DFT results

At the optB88-vdW//rev-vdW-DF2 level, the reaction Rh(acac)(CO)2* + O* → Rh(CO)2* + CH3C(O)2CHC(CH3)O* on Rh(100) (acac: acetylacetonate) (remark: this method puts whole depositions too far uphill) shows a reaction energy (each species adsorbed separately) of 0.70 eV.